[TPSS] Ta3Mo3N4 (P4mm): D(E) averaged from about 0.4 eV below to about 0.4 eV above EF = 0.336 states/eV per atom
[DFT-r2SCAN] B1 ZnO, (1 1 0)-oriented surface, thickness t = 12.1 Å: γ_surf = 1.76 J m-2